At the r2SCAN, of the electrons alone, at long wavelengths level, the yttrium indium telluride YInTe3 (R3m, no. 160) shows an optical birefringence of 0.132 and an index of refraction of 3.335.